First-principles data

Ni2Al3 (P-3m1), randomly placed interstitial O atoms, 3.0 per 100 lattice sites, begun near sites of Ni, with those atoms pushed between the sites instead
functional: PBEsol
remark: not fully relaxed
minimum interatomic distance r_min for O-O pairs: 2.51 Å
d_min(O–Ni): 3.00 Å
d_min(O–Al): 1.82 Å
minimum interatomic distance r_min for Ni-Ni pairs: 2.60 Å
d_min(Ni–Al): 2.36 Å
minimum interatomic distance r_min for Al-Al pairs: 2.62 Å